We ran r2SCAN+rVV10 on Cs2PaCl6 (cesium protactinium chloride) (space group No. 225) and found that its largest phonon frequency in the Brillouin zone is 309 1/cm, its centroid of the phonon DOS is 120 1/cm, its ΘD from the first moment of the phonon DOS is 230 K, its largest gap in the phonon spectrum is 117 1/cm, its ZPVE is 22.3 meV per atom and its specific heat at constant volume at 298 K is 0.304 J/g·K.

We ran r2SCAN on LaMnN2 (lanthanum manganese nitride) (space group No. 59) and found that its largest phonon frequency in the Brillouin zone is 734 1/cm, its highest LO phonon frequency at Γ is 672 1/cm, its centroid of the phonon DOS is 298 1/cm, its ΘD from the first moment of the phonon DOS is 572 K, its largest gap in the phonon spectrum is 0 1/cm and its ZPVE is 55.5 meV per atom.

We ran r2SCAN+rVV10 on Ag5In2Cl12 (silver indium chloride) (space group No. 12) (remark: may be too low, without LO-TO splitting) and found that its largest phonon frequency in the Brillouin zone is 292 1/cm.

When the Tm-Cu-In compound Tm2Cu2In (space group No. 127) is calculated with r2SCAN, the largest phonon frequency in the Brillouin zone is 190 1/cm, the centroid of the phonon DOS is 111 1/cm, the ΘD from the first moment of the phonon DOS is 213 K, the largest gap in the phonon spectrum is 27 1/cm, the ZPVE is 20.6 meV per atom and the specific heat at constant volume at 298 K is 0.209 J/g·K.

We ran r2SCAN on SrHfTeO6 (space group No. 163) and found that its largest phonon frequency in the Brillouin zone is 714 1/cm, its highest LO phonon frequency at Γ is 714 1/cm, its centroid of the phonon DOS is 363 1/cm, its ΘD from the first moment of the phonon DOS is 697 K, its largest gap in the phonon spectrum is 76 1/cm and its ZPVE is 67.6 meV per atom.

When In7Te10 (space group R32) is calculated with r2SCAN+rVV10, the largest phonon frequency in the Brillouin zone is 198 1/cm, the centroid of the phonon DOS is 104 1/cm, the ΘD from the first moment of the phonon DOS is 200 K, the largest gap in the phonon spectrum is 19 1/cm, the ZPVE is 19.4 meV per atom and the specific heat at constant volume at 298 K is 0.198 J/g·K.

When Mg3N2 (magnesium nitride) (space group No. 167) is calculated with r2SCAN, the largest phonon frequency in the Brillouin zone is 685 1/cm, the highest LO phonon frequency at Γ is 685 1/cm, the centroid of the phonon DOS is 385 1/cm, the ΘD from the first moment of the phonon DOS is 739 K, the largest gap in the phonon spectrum is 0 1/cm and the ZPVE is 71.6 meV per atom.

We ran r2SCAN+U on Co3(C2O4)(SeO3)2 (space group No. 12) and found that its largest phonon frequency in the Brillouin zone is 1683 1/cm, its highest LO phonon frequency at Γ is 1683 1/cm, its centroid of the phonon DOS is 457 1/cm, its ΘD from the first moment of the phonon DOS is 876 K, its largest gap in the phonon spectrum is 430 1/cm and its ZPVE is 85.0 meV per atom.